First-principles data

Compound & Symmetry & System & Method & Density of states within about 0.4 eV of the Fermi energy [states/eV per atom] \\
\hline
Sc4C2F3 & - & two-dimensional structure & LDA & 0.295 \\
Ti4ZnInN2 & P-6m2 & - & r2SCAN & 0.445 \\
Ba2Ga3Si & P-6m2 & - & PBEsol & 0.594 \\
CrAl5 & C2/c, No. 15 & substitutional Mo on the Cr site, 1 in 6 & MS-B86bl & 0.348 \\